Task: estimate the a mean-field microkinetic model on optB88-vdW//rev-vdW-DF2 (worse than guessing on published processes) result for the thermal ALD recipe for Rh on Rh(211) (Rh(acac)3 dose, purge, B2H6 dose, purge) (doses: 10 Pa for 2 s then 100 Pa for 10 s, with 5 s purges, acac: acetylacetonate) (remark: this model missed its lab check; every site acts as a step edge in the model; the model has no sink for the precursor's carbon, so any that stays limits growth; saturation is unsure, as dense layers rebuild the surface; no growth of Rh, with solid B6O favoured; that may be false, as this functional puts deposition too far uphill).
Answer: net Rh atom uptake per ALD cycle at 100 °C 0.00 atoms/nm²